Calculations on an O vacancy near the interface of amorphous Al2O3 on amorphous InGaZn4O7 (2.6 Å into the amorphous InGaZn4O7 from interface 2, at a site bonded to 3 In) with TASK (remark: one site in one model; a metastable level in HSE06; the glass itself may hold the carrier; not converged with the cell's size; a lower structure may be missing; the same calculation in HSE06 missed its lab check) yield a thermodynamic transition level ε(+2/+1) relative to the valence band maximum of amorphous InGaZn4O7 of 1.65 eV.

Calculations on a vacant O site with 2 N occupying 2 adjacent O sites, near the amorphous HfO2/amorphous InGaZn4O7 interface (depth in a-InGaZn4O7 = 0.6 Å, relative to interface 1) with HISS (remark: one site in one model; the defect moves or rebonds away from this site; includes a wider rearrangement of the stack; the same calculation in HSE06 missed its lab check) yield a thermodynamic transition level ε(+4/+2) relative to the valence band maximum of amorphous InGaZn4O7 of 1.58 eV.